Computed values

V₂CrAl [No. 216], double counting: fixed, bands: pbesol, kelvin: 600 by PBEsol+DMFT at 600 K with a fixed double counting → magnetic-ion contribution to the states at the poorer edge of the DMFT gap (0 if there is no gap or a wide band sets it) 0.00 %
Ca₂LuY₂Co₅C₅ [No. 131], double counting: fixed, bands: r2scan, kelvin: 600 by r2SCAN+DMFT at 600 K with a fixed double counting → magnetic-ion contribution to the states at the poorer edge of the DMFT gap (0 if there is no gap or a wide band sets it) 0.00 %